Calculated properties

At the r2SCAN+rVV10 level, a P atom occupying a Se lattice site (P_{Se}) (next to 2 Mn and 3 Ni) in a sheet of MnCoNiSe3 (1/18 substitution) (remark: doubtful: the cells may be in different spin or electronic states, so their differences needn't come from the stated change) shows a work function of 5.23 eV.

At the HISS level, a (110) film of In2Te (about 12 Å thick, with Au for the outermost In) shows a theoretical band gap of 0.00 eV.

At the PBEsol level, a Cl atom occupying a B lattice site (Cl_{B}) in BaB6 (space group Pm-3m, No. 221) (8.33% Cl doping) shows a mean distance from the doped site to its 5 nearest neighbours of 2.569 Å and a change in volume per atom of 11.23 %.

At the rVV10 level, a 2D form of SnHgSe2 (space group R3m, No. 160) (1 layer thick) shows a mean electron effective mass of 0.12 electron masses.

At the PBEsol level, a neutral vacant As site (Va_{As}) (next to 2 Ga and 2 In) in In2Ga3AlAs6 (space group P2, No. 3) (24-atom host supercell) (remark: doubtful: it relaxed to a cell whose proportions differ from the given one's by over 8%) shows a net spin moment of the cell of 0.167 μB and a largest spin moment on one atom of 0.012 μB.

At the PBEsol level, CdSnPSb (space group Cc) shows a formation energy of -0.03 eV per atom.

At the HSE06 level, the (10-10) surface of BaHfS3 (space group R-3c) (6.1 Å film) shows a surface energy of 0.63 J/m².

According to MACE-MPA-0 (machine-learned potential), Sc2RuBi (space group P4/mmm, No. 123) has a volume of 21.5 Å³ per atom.

At the SCAN+rVV10 level, an Au atom occupying a Pt lattice site (Au_{Pt}) in a sheet of PtPdTe3S (1/4 substitution) shows a substitution energy of 1.37 eV.

At the PET-OMat-S+D3(BJ) (machine-learned potential) level, a Ga atom occupying a Zn lattice site (Ga_{Zn}) in ordered Mg0.75Zn0.25O (space group P-43m, No. 215) (1/4 substitution) shows a substitution energy of -0.03 eV.

At the PET-MAD-S 1.6+D3(BJ) (machine-learned potential) level, HgInPS (space group Cm, No. 8) shows a volume of 25.4 Å³ per atom.

At the HSE06 level, LiCdInTeSe2 (space group P1, No. 1) shows a theoretical band gap of 2.01 eV.